First-principles data

According to r²SCAN, Ca3Au8Sn3 (C2/m) has a ⟨q_Bader⟩(Ca) of 1.48 e, a ⟨q_Bader⟩(Au) of -0.73 e and a ⟨q_Bader⟩(Sn) of 0.46 e.
At the r²SCAN level, Zr2Pt2Bi (P4/mbm) shows a ⟨q_Bader⟩(Zr) of 1.75 e, a ⟨q_Bader⟩(Pt) of -1.65 e and a ⟨q_Bader⟩(Bi) of -0.20 e.
According to r²SCAN, Zr2BeAs (P2_1/m) has a ⟨q_Bader⟩(Zr) of 1.20 e, a ⟨q_Bader⟩(Be) of -0.15 e and a ⟨q_Bader⟩(As) of -2.24 e.
According to r2SCAN+rVV10, Ba2AgO2Br (R-3m) has a ⟨q_Bader⟩(Ag) of 0.34 e, a ⟨q_Bader⟩(Ba) of 1.52 e, a ⟨q_Bader⟩(O) of -1.29 e and a ⟨q_Bader⟩(Br) of -0.80 e.